First-principles data

At the r²SCAN level, rhombohedral ordered Ga0.5Al1.5O3 (R3) (non-spin-polarized) shows a mass density of 4.67 g/cm^3 and an atomization energy per atom of 6.06 eV/atom.

At the r2SCAN+rVV10 level, triclinic YReNSeF2 (P-1) shows a mass density of 6.55 g/cm^3, an energy above the lowest-energy combination of other phases of 98 meV per atom and an atomization energy per atom of 5.91 eV/atom.

According to r2SCAN+rVV10, NbSeO4 (Cmm2) has a mass density of 4.07 g/cm^3, an energy above the lowest-energy combination of other phases of 106 meV per atom and an atomization energy per atom of 5.37 eV/atom.

At the r²SCAN level, hexagonal Ge3MoN4 (P-6m2) shows a mass density of 5.37 g/cm^3, an energy above the lowest-energy combination of other phases of 118 meV per atom, an atomization energy per atom of 4.70 eV/atom and an electronic density of states at the Fermi level N(EF) of 0.08 per eV per atom.

At the r2SCAN+rVV10 level, tetragonal AgCrVSe4 (P4122) shows a mass density of 5.84 g/cm^3, an energy above the lowest-energy combination of other phases of 29 meV per atom, an atomization energy per atom of 3.91 eV/atom and an electronic density of states at the Fermi level N(EF) of 0.42 per eV per atom.

According to r²SCAN, monoclinic NaSrHgCdGeBi (P21/m) has a mass density of 7.20 g/cm^3, an energy above the lowest-energy combination of other phases of 47 meV per atom, an atomization energy per atom of 2.21 eV/atom and an electronic density of states at the Fermi level N(EF) of 0.05 per eV per atom.

According to r²SCAN, rhombohedral Cu7In6TiO14 (R-3) has a mass density of 6.20 g/cm^3, an energy above the lowest-energy combination of other phases of 80 meV per atom, an atomization energy per atom of 4.51 eV/atom and an electronic density of states at the Fermi level N(EF) of 0.15 per eV per atom.

At the r²SCAN level, tetragonal TiMnCo4Ge2 (P4/mmm) shows a mass density of 8.46 g/cm^3, an energy above the lowest-energy combination of other phases of 4 meV per atom, an atomization energy per atom of 4.71 eV/atom and an electronic density of states at the Fermi level N(EF) of 0.27 per eV per atom.